- MoN (Pnma), solute Pd atoms, rich limits from the elemental reference phases or the onset of spontaneous vacancy formation, neglecting secondary compound phases: optB86b-vdW on r²SCAN geometries (remark: the same calculation in r2SCAN missed its lab check; the perfect host can distort, which makes this less sure; this route is in doubt) activation energy for Mo-vacancy-mediated diffusion at equilibrium under Mo-rich conditions, referenced to the most stable site 3.62 eV, N-rich equilibrium activation enthalpy of diffusion via V_Mo, with its most stable site as the zero of energy 2.54 eV